Calculations on RuPd2NiSi4 in Pm, #6 with LAK (remark: doubtful: it includes the strain energy of another functional's geometry) yield a formation energy of -0.38 eV/atom.
Calculations on Cr3HfCN3 in P4/mmm, #123 with PET-OMat-S (machine-learned potential) yield a formation energy of -0.55 eV/atom.
With DFT (PBEsol), we obtain for TaCoRuAl5 in Pmm2, #25 a formation energy of -0.34 eV/atom.
Calculations on Co5Al6 in Immm, #71 with DFT-LDA (remark: doubtful: it includes the strain energy of another functional's geometry) yield a formation energy of -0.62 eV/atom.
With MACE-MPA-0+D3(BJ) (machine-learned potential), we obtain for BaHfN2O8 in P-3m1, #164 a formation energy of -1.51 eV/atom.
Calculations on ScNi2Si3 in I4/mmm, #139 with DFT (PBEsol) yield a formation energy of -0.74 eV/atom.
With r2SCAN meta-GGA, we obtain for HfZr3Ti3Mg in P3m1 a formation energy of 0.09 eV/atom.
Calculations on Sc3CoIn2 in P4/mmm, #123 with MACE-MPA-0 (machine-learned potential) yield a formation energy of -0.42 eV/atom.
Calculations on CoNi3 in I4/mmm, #139 with RPA@PBEsol (remark: doubtful: it includes the strain energy of another functional's geometry) yield a formation energy of 0.01 eV/atom.
With DFT (PBEsol), we obtain for Y2Sc2O in P4/mmm a formation energy of -1.21 eV/atom.
Calculations on Zn2Mg3S4Se in R3m, #160 with SevenNet-0 (machine-learned potential) yield a formation energy of -1.12 eV/atom.
With r2SCAN meta-GGA, we obtain for SrLaCu2In12 in I4/mmm, #139 a formation energy of -0.26 eV/atom.
With DFT (PBEsol), we obtain for Cs2YScO4 in P-3m1, #164 a formation energy of -2.70 eV/atom.
With r2SCAN meta-GGA, we obtain for BaCa2ScO4F in I4/mcm a formation energy of -3.44 eV/atom.
With DFT (PBEsol), we obtain for Sb3GaS4Te2 in Cm, #8 a formation energy of -0.10 eV/atom.
With PET-MAD-S 1.6 (machine-learned potential), we obtain for Hg7S6Te in R-3m a formation energy of -0.07 eV/atom.
Calculations on Ag3BiSe4 in C2/m, #12 with PET-OMAD-S (machine-learned potential) yield a formation energy of -0.13 eV/atom.
Calculations on Ta2ZnBr6 in C2/m, #12 with SOGGA (remark: doubtful: it includes the strain energy of another functional's geometry) yield a formation energy of -0.79 eV/atom.
Calculations on Ba2SrHf3O9 in Cmmm, #65 with SevenNet-0 (machine-learned potential) yield a formation energy of -3.41 eV/atom.
Calculations on Ni7Li3 in C2/m with DFT (PBEsol) yield a formation energy of 0.06 eV/atom.
Calculations on Hf6AlGaN2 in Amm2 with MS1 (remark: doubtful: it includes the strain energy of another functional's geometry) yield a formation energy of -1.01 eV/atom.
Calculations on ScPt5Sb in P4/mmm, #123 with revTPSS (remark: doubtful: it includes the strain energy of another functional's geometry) yield a formation energy of -0.73 eV/atom.
Calculations on Mg2NiPdO6 in R3 with HSE06 hybrid DFT yield a formation energy of -1.46 eV/atom.
With HSE06+D3(BJ), we obtain for NbSn2PtTe8 in P2/m (remark: doubtful: it includes the strain energy of another functional's geometry) a formation energy of -0.22 eV/atom.
With r2SCAN meta-GGA, we obtain for Rb3TlNa2Li2Te4 in Fmm2, #42 a formation energy of -1.10 eV/atom.
Calculations on K3InF6 in I4/m, #87 with PET-MAD-S 1.6+D3(BJ) (machine-learned potential) yield a formation energy of -3.04 eV/atom.
With r2SCAN meta-GGA, we obtain for MoCr2Ge in Ama2 a formation energy of 0.06 eV/atom.
Calculations on Ga4NP2Sb in P3m1, #156 with r2SCAN meta-GGA yield a formation energy of -0.18 eV/atom.
With PET-OMat-S (machine-learned potential), we obtain for MnBeZn2S4 in I-42m, #121 a formation energy of -0.81 eV/atom.
Calculations on Y2Au2ZnHg2 in P-1, #2 (P-1 ordered phase, 25% dissimilar pairs) with r2SCAN meta-GGA yield a formation energy of -0.60 eV/atom.
With PET-OMat-S (machine-learned potential), we obtain for ScRh2CoB in P4/mmm a formation energy of -0.63 eV/atom.
With DFT (PBEsol), we obtain for Cs2HfO3 in Cmcm a formation energy of -2.53 eV/atom.